First-principles data

Al3N2P (space group P3m1, No. 156) was studied in PBEsol, where its density of states N(E) averaged over approximately EF ± 0.4 eV equals 0.069 states/eV per atom.

Sr2Li2CTe (space group Pmn21, No. 31) (+0.8% uniaxial strain parallel to [100]) was studied in PET-OMat-S (machine-learned potential), where its atomic volume equals 23.5 Å³ per atom.